Compound  Symmetry  System  Method  Remark  Result
ordered AlTa0.5Nb0.5O4  Cm  -4.5% uniaxial strain along [010], other dimensions held  PBEsol  -  E_strain 30.05 meV per atom; σ_uniaxial (tensile > 0) -18.31 GPa
Ta2Si  I4/mcm  +1% biaxial strain in the (100) plane  PBEsol  doubtful: it includes the strain energy of another functional's geometry  E_strain -1.916 meV per atom
Li2O  Fm-3m  +1.6% biaxial strain in the (111) plane, other dimensions held  PBEsol  -  E_strain 1.877 meV per atom; mean in-plane stress σ_∥ (positive = tensile) 3.058 GPa
La3YO6  R-3  -3% biaxial strain in the (0001) plane, other dimensions held  MACE-MPA-0 (machine-learned potential)  -  E_strain 27.19 meV per atom; mean in-plane stress σ_∥ (positive = tensile) -8.601 GPa
rock-salt CaO  Fm-3m  +3% biaxial strain in the (001) plane  PBE  -  E_strain 15.34 meV per atom; mean in-plane stress σ_∥ (positive = tensile) 5.579 GPa
rock-salt EuS  Fm-3m  -0.8% uniaxial strain along [111]  PET-OMat-S (machine-learned potential)  -  E_strain 0.361 meV per atom; σ_uniaxial (tensile > 0) -0.555 GPa
BeBrCl  Ima2  +1% uniaxial strain along [001]  r2SCAN+D3(BJ)  -  E_strain 0.029 meV per atom; σ_uniaxial (tensile > 0) 0.104 GPa
Li7SbO6  R3  +3.6% shear strain between [1-100] and [11-20]  PET-OMAD-S+D3(BJ) (machine-learned potential)  -  E_strain 1.966 meV per atom; shear stress 1.904 GPa
ordered Cd0.5Zn0.5Te  P3m1  +3% biaxial strain in the (0001) plane, other dimensions held  LDA  -  E_strain 17.62 meV per atom; mean in-plane stress σ_∥ (positive = tensile) 2.893 GPa
wurtzite GaSb  P63mc  +3.6% biaxial strain in the (0001) plane  PET-MAD-S 1.6+D3(BJ) (machine-learned potential)  -  E_strain 26.51 meV per atom; mean in-plane stress σ_∥ (positive = tensile) 3.906 GPa
La2ScIn9  P-3m1  +3% biaxial strain in the (0001) plane  PBEsol  doubtful  E_strain 13.91 meV per atom
m-HfO2  -  -1.5% biaxial strain in the (010) plane  PET-MAD-S 1.6 (machine-learned potential)  -  E_strain 4.466 meV per atom; mean in-plane stress σ_∥ (positive = tensile) -4.012 GPa